Simulation summary

With r2SCAN, we obtain for interstitial Mo in diamond cubic Si in Fd-3m (in the lowest form on its migration path) (remark: this method missed its lab check) an isotropic elastic dipole in charge state 0 (positive for lattice expansion) of 1.7 eV.